Computed values

When FeSr6N5 (space group No. 193) is calculated with DFT (r2SCAN), the principal EFG component Vzz at the Sr site is 9.10 ×10²¹ V/m², the quadrupole asymmetry parameter for strontium is 0.24, the modulus of the strontium nuclear quadrupole coupling e²Qq/h is 67.1 MHz, the highest zero-field quadrupole resonance frequency of the Sr nuclei is 11.1 MHz, the principal EFG component Vzz at the Fe site is -6.28 ×10²¹ V/m² and the quadrupole asymmetry parameter for iron is 0.28.

When VAg7F12 (space group No. 148) is calculated with DFT (r2SCAN), the principal EFG component Vzz at the V site is 1.76 ×10²¹ V/m², the quadrupole asymmetry parameter for vanadium is 0.00, the modulus of the vanadium nuclear quadrupole coupling e²Qq/h is 2.21 MHz and the highest zero-field quadrupole resonance frequency of the V nuclei is 0.473 MHz.

We ran DFT (r2SCAN) on Cu3RhY4 (space group No. 25) and found that its principal EFG component Vzz at the Rh site is -5.90 ×10²¹ V/m² and its quadrupole asymmetry parameter for rhodium is 0.24.

When MgPt4Ge2 (space group P42/mnm) is calculated with DFT (r2SCAN), the principal EFG component Vzz at the Mg site is 1.19 ×10²¹ V/m², the quadrupole asymmetry parameter for magnesium is 0.71, the modulus of the magnesium nuclear quadrupole coupling e²Qq/h is 5.71 MHz, the highest zero-field quadrupole resonance frequency of the Mg nuclei is 1.58 MHz, the principal EFG component Vzz at the Ge site is 6.97 ×10²¹ V/m² and the quadrupole asymmetry parameter for germanium is 0.61.